Computed values

| compound | system | method | remark | result |
|---|---|---|---|---|
| one tungsten atom incorporated on the titanium sublattice of TiSi at 0.8 Å below the Si/Ti-terminated (210) face | axes b < c < a | BEEF-vdW on rescaled rev-vdW-DF2 geometries | the same calculation in rev-vdW-DF2 missed its lab check on pure metals | substitution energy of W for Ti relative to bulk W and bulk Ti 1.11 eV; segregation energy relative to the equivalent site 5.1 Å below the surface (negative if this site is favored) -0.19 eV |
| Ir in place of one Rh atom 2.2 Å below the Rh(111) surface | - | BEEF-vdW on rescaled rev-vdW-DF2 geometries | the same calculation in rev-vdW-DF2 missed its lab check on pure metals | substitution energy of Ir for Rh relative to bulk Ir and bulk Rh -0.06 eV; segregation energy relative to the equivalent site 4.3 Å below the surface (negative if this site is favored) 0.00 eV |